Q: What does PET-MAD-S 1.6+D3(BJ) (machine-learned potential) give for cubic Cl<sub>3</sub>FrTl (Fm-3m)?
A: The bulk modulus is 27 GPa.

Task: estimate the r2SCAN+SOC result for Au<sub>Ge</sub> (site 1 of 2) in tetragonal germanium (P4<sub>3</sub>2<sub>1</sub>2) (substituted fraction x = 1/48) (remark: doubtful: it includes the strain energy of another functional's geometry).
Answer: substitution energy 1.19 eV

Task: estimate the r²SCAN result for the (101) surface of Sc5RhIn4 (P4/mmm) (12.5 Å film).
Answer: mean distance to the nearest neighbour 2.923 Å, distance between the film's outermost nuclei 11.94 Å and shortest distance between two atoms 2.541 Å

Task: estimate the PET-OMat-S (machine-learned potential) result for a neutral Br vacancy in KNaTeBr6 (P312) (27-atom cell, from the pure elements).
Answer: defect formation energy 1.52 eV